[CAM-B3LYP] NaLiO₂ [P-6m2] (remark: doubtful: the cell and its end members may not have kept one structure): ΔE_mix vs. P-6m2 LiO and P-6m2 NaO = 192.4 meV atom⁻¹